At the PBE0 level, C substituting for N paired with a B vacancy (C_N–V_B) in h-boron nitride (space group P63/mmc) (remark: C_N–v_B(-3) may not be converged; C_N–v_B can rearrange into a lower defect; v_B can rearrange into a lower defect) shows a complex binding energy (isolated defects minus complex) for (C_N–V_B)^{3-} formed from C_N^{-} + V_B^{2-} of -0.86 eV.